DFT results

| Formula | Symmetry | System | Functional | Remark | Result |
|---|---|---|---|---|---|
| the aqueous equilibrium [Ga(C6H5N3)(H2O)5]³⁺ ⇌ [Ga(C6H5N3)(OH)(H2O)4]²⁺ + H⁺ | - | ligand, in any protonation state: benzotriazole | ωB97M-V/C-PCM//B3LYP-D4 with no outer waters and a literature proton hydration energy | the same calculation in ωB97M-V/SMD missed its lab check | pKa value at 25 °C -11.5 |
| the gas-phase ion-pair formation e⁻ + SiMeF3 → SiF3⁻ + CH3⁺ + e⁻ | - | - | ωB97M-V//ωB97X-D3(BJ) | not checked against measurements | thermodynamic threshold (T = 0 K) 11.63 eV |
| amorphous-phase InGaZnO₄ | - | In atom (bonded to 5 O at 2.05 to 2.30 Å), defect-free, melt-quenched sample 4 | r2SCAN with semicore states | such values missed their lab check, which had only other elements; a learned potential made the glass; the sign means little, as η is near 1 | C_Q(¹¹⁵In) 269 MHz |
| ordered Ge₀.₂₅Si₀.₇₅ | #115 | Mgᵢ center, ordered compound, μ_i set to the pure elements | r2SCAN with HSE06 band edges | a lower state may be missing; not checked against measurements | defect formation energy with E_F halfway between the VBM and CBM 1.77 eV; favoured charge state with the Fermi energy at the middle of the band gap 2 e |